Calculated properties

Crystal & Symmetry & Functional & Bulk resistivity at room temperature [μΩ·cm] \\
\hline
Ba-Cu-Al compound BaCu2Al & P63/mmc & DFT-PBEsol & 22.1 \\
zirconium zinc nitride (Zr2ZnN) & R-3m & DFT-PBEsol & 43.0 \\